crystal & case & functional & remark & result \\
\hline
Pca2_1 ZrO$_2$ (010) slab in vacuum (3 cation layers) & bare slab, polar direction along c & r2SCAN+rVV10 & the same calculation in HSE06 missed its lab check; it may have no barrier to the lower form; only metastable; the k-mesh can miss a band edge & ionisation potential from the bulk valence band maximum at the higher-vacuum-level face 7.79 eV; ionization energy from the bulk VBM at the surface with the lower vacuum level 7.47 eV \\
Pca2_1 HfO$_2$ (100) slab in vacuum (6 cation layers) & top and bottom surfaces each with 2 adsorbed NH$_3$ per 25 Å² cell, polar direction c & HSE06 on r2SCAN+rVV10 geometries & this method missed its lab check; it may have no barrier to the lower form; sensitive to the arrangement of H; only metastable; the k-mesh can miss a band edge & average bulk-referenced IP of the two surfaces 5.40 eV \\